Calculations on a (0001)-cut slab of potassium (about 8 Å thick, with Na for the outermost K) with PBE+D3(BJ) yield a density of states within about 0.2 eV of the Fermi level of 0.804 states/eV per atom.